Q: What does r2SCAN ΔSCF on r2SCAN+rVV10 geometries give for a C atom (in C3H10HfNO2; bonded to 3 H and C) of the adsorbed product of the step O-Hf(NEtMe)2(OH)* + H2O → O-Hf(NEtMe)(OH)2* + HNEtMe (earlier: Hf(NEtMe)4 binds at O-H and loses NEtMe as HNEtMe, then H2O replaces the grafted group's NEtMe with OH, releasing HNEtMe) on (101) face of alpha-cristobalite SiO2 carrying 4.9 hydroxyls per square nanometre as single silanols (coverage 0.61 per nm²) (remark: not checked against measurements; the product may have lower forms)?
A: The C 1s binding energy shift relative to C bonded to 3 H and one C in gas-phase Hf(NEtMe)4 is 0.19 eV, the initial-state part of the C 1s shift (relative to C bonded to 3 H and C in gaseous Hf(NEtMe)4) is 0.56 eV and the final-state (screening) part of the C 1s shift (relative to C bonded to 3 H and C in gaseous Hf(NEtMe)4) is -0.37 eV.